DFT results

Crystal & Symmetry & Case & Method & Remark & net magnetic moment of the simulation cell (spin only) [μ_B] & Maximum atom-resolved spin moment [μ_B] \\
\hline
O$_{4}$TaV & P2/c & neutral vanadium antisite on the Ta site, 24 atoms/cell & DFT (r2SCAN) & - & 8 & 1.572 \\
As$_{4}$Ga$_{4}$InN & Cm & neutral As antisite on the Ga site (site 4 of 4), 30 atoms/cell & DFT (LDA) & doubtful: the k-mesh, or the interpolation on it, may be too coarse & 0.145 & 0.017 \\